We ran HSE06-D3(BJ)//r2SCAN+rVV10 on the reaction O-In(acac)2* + H2O → O-In(OH)(acac)* + Hacac (co-reactant's ligand exchange; following O-H* + In(acac)3 → O-In(acac)2* + Hacac; the grafted In is bonded to one O and one OH of the surface) on (101) face of α-cristobalite (SiO2) bearing 4.9 single silanols (≡Si–OH) per square nanometre (1.63 nm² supercell) and found that its computed energy gap of the unreacted thin slab including surface states is 4.53 eV, its top of the slab's occupied states referenced to vacuum before the step is -6.59 eV, its slab LUMO energy relative to vacuum before the reaction step is -2.06 eV, its computed electronic gap of the thin slab model with its surface states in the TS structure is 3.62 eV, its computed E_LUMO − E_HOMO of the thin slab after the step (surface states counted, any volatile product removed) is 4.63 eV and its highest occupied level of the slab relative to the vacuum level after the reaction and removal of any gaseous product is -6.93 eV.